Calculated properties

crystal  space group  case  functional  remark  transition level above valence band (+3/+2) [eV]  transition level below conduction band (+3/+2) [eV]  transition level above valence band (+2/+1) [eV]  transition level below conduction band (+2/+1) [eV]  transition level above valence band (+1/0) [eV]  transition level below conduction band (+1/0) [eV]
4H-CSi  P63mc  vanadium dopant on a C site, at the 2a Wyckoff position with 4 Si nearest neighbours, average distance 1.89 Å  DD-RSH-CAM  less sure for a partly filled d or f shell; this method missed its lab check  0.68  2.66  1.38  1.96  1.97  1.36